First-principles data

Rh₆CoNi intermetallic (P4/mmm, No. 123), superlattice with a 1 + 1 repeat by PBEsol+DMFT => max. long-lived d moment (PM state) 0.931 Bohr magnetons, largest equal-time local magnetic moment of any d shell 1.734 Bohr magnetons, QP mass enhancement 1.557